transition-state theory on HSE06-D3(BJ)//r2SCAN+rVV10 with a ωB97M-V cluster correction run on amorphous SiO2 with a surface F coverage of 4.1 nm⁻², etch step (*O)2SiF2 + HF(g) + HF(g) → (*O)SiF3 + *OH + HF(g) (HF breaking the Si-O back bond, with a second HF as the proton's relay; once the site has reacted with 1 HF), at the Si atom initially bonded to two F (1.56, 1.57 Å) and two O (1.60, 1.60 Å), 1.60 Å bond cleaved, 1.45 nm² surface cell (remark: r2SCAN+rVV10 missed its lab check on barriers; a higher saddle may lie on the way; one patch of a glass that a learned potential made; one site of one small amorphous model; the surface is metastable, as it has a lower form) finished: log10 of the rate constant in s⁻¹ for reaction from the adsorbed state at 25 °C = -3.1, log10 of the rate constant in s⁻¹ for reaction from the adsorbed state at 250 °C = 3.2, log10 of the rate constant in s⁻¹ for reaction from the adsorbed state at 600 °C = 6.5
transition-state theory on HSE06-D3(BJ)//r2SCAN+rVV10 with a CCSD(T) cluster correction run on β-Si3N4(0001) slab capped with 6.0 NH2/nm² and 6.0 NH/nm², etch step (*N)2(*NH)SiH + HCl(g) → (*N)2(*NH)SiCl + H2(g) (HCl replacing H), A_cell = 1.50 nm² (remark: r2SCAN+rVV10 missed its lab check on barriers; a higher saddle may lie on the way; a proton is already shared or passed in the adsorbed state) finished: log10 of the rate constant in s⁻¹ for reaction from the adsorbed state at 25 °C = -20.1, log10 of the rate constant in s⁻¹ for reaction from the adsorbed state at 250 °C = -5.6, log10 of the rate constant in s⁻¹ for reaction from the adsorbed state at 600 °C = 2.1
transition-state theory on r2SCAN+rVV10 run on Ge(100)-(2×1) with SH-Ge-Ge-H dimers, all oriented the same way along the row, reaction S-H* + SiH3(NiPr2) → S-SiH3* + HNiPr2 (first ligand exchange), in-plane supercell area 1.28 nm² (remark: this method missed its lab check on barriers) finished: log10 of the rate constant in s⁻¹ from the adsorbed state at 100 °C = 8.7, log10 of the rate constant in s⁻¹ from the adsorbed state at 200 °C = 9.4, log10 of the rate constant in s⁻¹ from the adsorbed state at 300 °C = 9.9, log10 of the rate constant in s⁻¹ from the adsorbed state at 400 °C = 10.2
transition-state theory on RPBE//r2SCAN+rVV10 run on Si(100)(2×1)-H, one H atop each dimer atom, etch step (*Si)SiBr3 + Br(g) → *Si• + SiBr4(g) (Br• breaking the last Si-Si back bond; once the site has reacted with 2 HBr), 1.18 nm² slab cell (remark: r2SCAN+rVV10 missed its lab check on barriers; a barrierless path may exist; semilocal DFT tends to lower or remove radicals' barriers; the path was followed in a higher electronic state) finished: log10 of the rate constant (s⁻¹) from the adsorbed state at 25 °C = 0.0, log10 of the rate constant (s⁻¹) from the adsorbed state at 250 °C = 5.2, log10 of the rate constant (s⁻¹) from the adsorbed state at 600 °C = 8.0
transition-state theory on ωB97M-V//r2SCAN+rVV10 run on fluorinated (0001)-oriented alpha-phase Al2O3, fluorine areal density 10.2×10¹⁴ cm⁻², ligand transfer F* + AlCl2(CH3) → Cl* + AlFCl(CH3), which hands Cl to a top Al atom (originally bonded to 2 O and 2 F), 1.37 nm² slab cell (remark: r2SCAN+rVV10 missed its lab check on barriers; a higher saddle may lie on the way; a lower path may exist; the products lie above the transition state; the starting site has a lower form) finished: log10 of the rate constant (s⁻¹) from the adsorbed state at 150 °C = 5.4, log10 of the rate constant (s⁻¹) from the adsorbed state at 250 °C = 6.8, log10 of the rate constant (s⁻¹) from the adsorbed state at 350 °C = 7.7
transition-state theory on HSE06-D3(BJ)//r2SCAN+rVV10 run on Si0.5Ge0.5 (100) (2x1, H termination, 1 H/dimer atom), reaction Si-H* + ZrCp(NMe2)3 → Si-Zr(C5H5)(NMe2)2* + HNMe2 (ligand exchange on a hydrogen-ended surface), in-plane supercell area 1.22 nm² (remark: not checked against measurements; a lower path may exist; one random arrangement of the alloy) finished: log10 of the rate constant in s⁻¹ from the adsorbed state at 100 °C = 6.0, log10 of the rate constant in s⁻¹ from the adsorbed state at 200 °C = 7.4, log10 of the rate constant in s⁻¹ from the adsorbed state at 300 °C = 8.3, log10 of the rate constant in s⁻¹ from the adsorbed state at 400 °C = 8.9
transition-state theory on rev-vdW-DF2//r2SCAN+rVV10 run on Ni(111) with 1.2 Br per nm² on its terrace, etch step *NiBr + *Br → NiBr2(g) (the Ni is an adatom, and takes Br from the terrace), 0.83 nm² cell (remark: not checked against measurements; a higher saddle may lie on the way; the products lie above the transition state) finished: log10 of the rate constant for crossing the barrier (in s⁻¹) at 25 °C = 11.5, log10 of the rate constant for crossing the barrier (in s⁻¹) at 250 °C = 11.9, log10 of the rate constant for crossing the barrier (in s⁻¹) at 600 °C = 12.2
transition-state theory on r2SCAN+rVV10 run on H-terminated InN(0001) apart from the reaction site, reaction AlCH3(g) + NH2* → NH(AlH(CH3))* (insertion in a surface bond) at a surface In atom, 0.75 ML H coverage, H on an adjacent In, 1.30 nm² surface cell (remark: not checked against measurements; its electronic state is in doubt; the path was followed in a higher electronic state; the surface has already gained unpaired spins; the surface rearranged as it relaxed) finished: log10 of the rate constant in s⁻¹ from the adsorbed state at 400 °C = 3.6, log10 of the rate constant in s⁻¹ from the adsorbed state at 550 °C = 5.4, log10 of the rate constant in s⁻¹ from the adsorbed state at 700 °C = 6.7